SnO2 in non-crystalline form, reaction Sn-O + CH3OH → Sn-OCH3 + H-O of one molecule with one Sn-O bond, at one 2.09 Å bond picked for a low product, with the attacked Sn bonded to 6 O, and the leaving O to 3 Sn at angles of 106° and 124° to the bond, with the molecule beside it, before it reacts by r2SCAN+rVV10 (remark: a learned potential made the glass; other bonds change too) → Sn–O distance (attacked atom to leaving atom) 2.12 Å, distance between the attacked Sn and the O of the molecule 3.85 Å, distance between the O of the molecule and the transferred H 1.12 Å, O···H distance (leaving atom to transferred atom) 2.79 Å